Crystal & Symmetry & Theory & Volume per atom [Å³/atom] \\
\hline
Sr3Be2O5 & P21/c, monoclinic & DFT-r2SCAN & 13.9 \\